Computed values

* GeNTe (C2/m, No. 12), (001)-oriented surface, N-terminated, with N beneath, from the bulk band edges: HSE06 electron affinity 3.4 eV